First-principles data

Within r²SCAN-L, a neutral P vacancy defect (Vac_P) (site 2 of 3) in monoclinic In₂NP (space group Cm, no. 8) (36-atom cell, from the pure elements) (remark: doubtful: it includes the strain energy of another functional's geometry) is found to have a defect formation enthalpy ΔHf of 1.35 eV.
A (112̄0) slab of rhombohedral ZnLa₃N (space group R3̄c, no. 167) (7.0 Å film) was studied in hybrid DFT (HSE06) (remark: doubtful: it includes the strain energy of another functional's geometry), where its surface energy equals 0.90 J m-2.
Within DFT (PBEsol), a (010)-cut slab of Ag₆Au₂Sb (about 13 Å thick (on the ordered crystal's own axes), with Mg for the outermost Ag) is found to have a DOS within ~0.2 eV of EF of 0.352 states/eV per atom.
A (112̄0) slab of rhombohedral Ga₃InN₂As₂ (space group R3m, no. 160) (9.1 Å film) was studied in DFT-LDA, where its EA equals 4.57 eV.